We ran r2SCAN on CaPd4In8 (I4/mmm, no. 139) and found that its bulk modulus K is 89 GPa. When Y2NiAuAl6 (P4mm, no. 99) is calculated with r2SCAN, the bulk modulus K is 99 GPa. When PbCd2HfO6 (R3, no. 146) is calculated with r2SCAN, the Bader volume averaged over Pb sites is 13.6 Å³, the Bader volume averaged over Cd sites is 14.8 Å³, the Bader volume averaged over Hf sites is 10.1 Å³ and the Bader volume averaged over O sites is 13.2 Å³. When Ag2PbInBr8 (P2/m, no. 10) is calculated with HSE06, the theoretical energy gap for one spin direction is 2.42 eV. When stannite CuZn2InS4 is calculated with r2SCAN shifted to the HSE06 gap, the index of refraction at 589 nm for light polarized perpendicular to the c-axis is 2.75 and the index of refraction for c-polarized light (589 nm) is 2.66. When CePt2Sn2 (P4/nmm) is calculated with HSE06, the theoretical E_gap is 0.00 eV. Measurements on CePt2Sn2 (phase not stated) find a band gap of 0 eV (a metal, no gap). When La3NiPd2Sn3 (P-62m, no. 189) is calculated with r2SCAN, the mean Bader effective charge QB of La is 1.43 e, the mean Bader effective charge QB of Ni is -0.61 e, the mean Bader effective charge QB of Pd is -1.19 e and the mean Bader effective charge QB of Sn is -0.43 e. We ran r2SCAN on Ti3Nb3Ge2Si (P-62m, no. 189) and found that its ρλ along the worst axis is 41.5 ×10⁻¹⁶ Ω m². We ran r2SCAN on ScMnCu4In2 (P4/mmm) and found that its V/N is 15.5 A^3/atom. We ran r2SCAN on FeRh8 (I4/mmm, no. 139) and found that its plasma frequency is 4.97 eV, its rms band velocity at the Fermi level is 3.15 ×10⁵ m/s, its ρ0λ product is 7.10 ×10⁻¹⁶ Ω m², its ωp,min is 4.85 eV, its highest plasma frequency ωp in any direction is 5.20 eV and its figure of merit ρλ along the optimal transport axis is 6.28 ×10⁻¹⁶ Ω m². When BaLaCu2Ge2 (P-3m1, no. 164) is calculated with r2SCAN, the reflectance at 450 nm is 32 %, the reflectance at 550 nm is 32 %, the reflectance at 633 nm is 53 % and the reflectance at 650 nm is 56 %. When Sc12Co5Sn (Immm, no. 71) is calculated with r2SCAN, the plasma frequency is 1.60 eV, the rms band velocity at the Fermi level is 1.79 ×10⁵ m/s, the ρ0λ product is 39.6 ×10⁻¹⁶ Ω m², the ωp,min is 1.25 eV, the highest plasma frequency ωp in any direction is 2.02 eV and the figure of merit ρλ along the optimal transport axis is 28.1 ×10⁻¹⁶ Ω m². When C14H12ClNO3 (P-1, no. 2) is calculated with r2SCAN+rVV10, the electron band mass is 5.40 m₀. When RbNa2CeBr6 (R3, no. 146) is calculated with r2SCAN+U, the heat of formation is -2.01 eV/atom. We ran r2SCAN on ScHf3Ni2 (Pmc2_1, no. 26) and found that its ε2 at 3 eV excluding the intraband (Drude) term is 16 and its ε2 at 5 eV excluding the intraband (Drude) term is 9.2. When KNi(CO3)2 (R-3, no. 148) is calculated with r2SCAN+U, the d ln M/d ln V is 0.63 and the inverse volume compressibility is 49.3 GPa. When Ag3(AsO4)2 (P-1, no. 2) is calculated with r2SCAN, the Bader volume averaged over Ag sites is 17.2 Å³, the Bader volume averaged over As sites is 7.8 Å³ and the Bader volume averaged over O sites is 14.4 Å³. We ran r2SCAN+U+rVV10 on NiMn3O8 (R-3m, no. 166) and found that its Ni 3d orbital occupancy per atom is 8.0, its occupied Ni 3d band center relative to the valence band maximum is -3.72 eV, its Mn 3d orbital occupancy per atom is 4.8, its occupied Mn 3d band center relative to the valence band maximum is -3.79 eV, its O 2p orbital occupancy per atom is 4.8 and its occupied O 2p band center relative to the valence band maximum is -2.88 eV. When RbCu2HfCl8 (P-1, no. 2) is calculated with r2SCAN+rVV10 shifted to the HSE06 gap, the theoretical offset of the absorption onset above the band gap is 0.01 eV, the energy at which direct absorption first reaches 10 per micrometre is 1.10 eV, the optical absorption coefficient for vertical transitions at a wavelength of 589 nm is 1.2 per μm and the limiting efficiency of a 0.5-micrometre-thick solar cell based on the direct absorption spectrum is 22.1 %. We ran r2SCAN on YMg3Ni7Rh (R3m, no. 160) and found that its Fermi-level DOS projected onto Y 4d orbitals (per eV per Y atom) is 0.66, its Fermi-level DOS projected onto Ni 3d orbitals (per eV per Ni atom) is 1.03 and its Fermi-level DOS projected onto Rh 4d orbitals (per eV per Rh atom) is 0.91. We ran r2SCAN+rVV10 on C14H17BF2N4 (P-1, no. 2) and found that its Bader volume averaged over C sites is 9.6 Å³, its Bader volume averaged over H sites is 6.4 Å³, its Bader volume averaged over B sites is 1.2 Å³, its Bader volume averaged over N sites is 12.2 Å³ and its Bader volume averaged over F sites is 16.1 Å³. When PdPtGe2 (P21/m) is calculated with r2SCAN, the Fermi-level density of states is 0.26 per eV per atom. We ran r2SCAN on NaInGe2O6 pyroxene and found that its theoretical smallest valence-to-conduction band separation at the same k-point is 2.76 eV. When C12H12Cl3N2Sb (P-1, no. 2) is calculated with r2SCAN+rVV10, the single-crystal elastic constant C44 is 3.3 GPa, the single-crystal elastic constant C55 is 1.9 GPa, the single-crystal elastic constant C66 is 21.4 GPa, the single-crystal elastic constant C14 is 0.9 GPa, the single-crystal elastic constant C15 is -1.3 GPa and the single-crystal elastic constant C16 is 25.5 GPa. We ran r2SCAN+U on Li2Fe(SO4)2 (P2_1/c, no. 14) and found that its mean Bader effective charge QB of Li is 0.91 e, its mean Bader effective charge QB of Fe is 1.59 e, its mean Bader effective charge QB of S is 4.11 e and its mean Bader effective charge QB of O is -1.45 e. When Zr3CoIr2Ga2Al (Amm2) is calculated with r2SCAN, the electric field gradient (EFG) Vzz at cobalt nuclei is 11.9 ×10²¹ V/m², the η of the EFG at Co is 0.14, the unsigned quadrupole coupling constant (QCC) of Co is 121 MHz, the highest-frequency Co NQR line is 25.8 MHz, the electric field gradient (EFG) Vzz at gallium nuclei is 3.55 ×10²¹ V/m² and the η of the EFG at Ga is 0.34. When Sr2Y2Ge2O (I4/mmm, no. 139) is calculated with r2SCAN, the Y–O nearest-neighbor distance is 2.32 Å, the Sr–O nearest-neighbor distance is 2.90 Å and the Y–Ge nearest-neighbor distance is 3.09 Å. We ran r2SCAN+rVV10 on Ba4InTe5 (I4) and found that its mean Bader effective charge QB of Ba is 1.41 e, its mean Bader effective charge QB of In is 0.70 e and its mean Bader effective charge QB of Te is -1.26 e. When BaAuF6 (P-1) is calculated with HSE06, the theoretical E_gap is 2.60 eV. When Sr5Bi3F (I4/mcm, no. 140) is calculated with r2SCAN+rVV10, the single-crystal elastic constant C11 is 63.4 GPa, the single-crystal elastic constant C12 is 17.3 GPa, the single-crystal elastic constant C13 is 23.2 GPa, the single-crystal elastic constant C33 is 55.3 GPa, the single-crystal elastic constant C44 is 24.0 GPa and the single-crystal elastic constant C66 is 30.6 GPa. When HfWMn2 (P4/mmm, no. 123) is calculated with r2SCAN, the ε2 at 0.5 eV excluding the intraband (Drude) term is 2.8, the ε2 at 0.75 eV excluding the intraband (Drude) term is 4.4, the ε2 at 1 eV excluding the intraband (Drude) term is 12, the ε2 at 1.25 eV excluding the intraband (Drude) term is 24, the ε2 at 1.5 eV excluding the intraband (Drude) term is 34 and the ε2 at 2 eV excluding the intraband (Drude) term is 36. We ran r2SCAN on L12 FePd3 (Pm-3m) and found that its plasma frequency is 5.62 eV, its rms band velocity at the Fermi level is 6.22 ×10⁵ m/s, its ρ0λ product is 12.6 ×10⁻¹⁶ Ω m² and its spin polarization of the current is 66 %.